DFT (PBEsol) predicts that monoclinic Ga2AlAsTeS2 in Cm, No. 8 has a formation energy per atom of -0.49 eV atom⁻¹.

vdW-DF-cx gives Ca replacing La (Ca_La) in hexagonal LaPdP in P63/mmc, No. 194 (1 in 8) (remark: doubtful) a DOS within ~0.4 eV of E_F of 0.214 states/eV per atom.

TM gives a tetragonal SrPtAs(110) slab in I41md, No. 109 (13.6 Å film) an E_vac − E_F of 3.52 eV.

HSE06 hybrid DFT gives a (001) film of Cr2TeO6 (about 9 Å thick, with S for the outermost O) a computed band-gap energy of 0.27 eV.